DFT results

Crystal, System, Functional, Remark, Anisotropic component (A∥ − A_iso)/2 of the ⁹¹Zr hyperfine tensor [MHz]
m-ZrO₂, "Si–Si defect pair (SiZr–SiZr), charge +1, spin 1/2, about C1 symmetry, nucleus: Zr with 7 O at 2.05 to 2.26 Å, 2.21 Å from the atom with the most spin", r2SCAN on HSE06 geometries, the isotropic part lacks core polarization; in a test radical the isotropic part was over 25% off the all-electron value, 0.69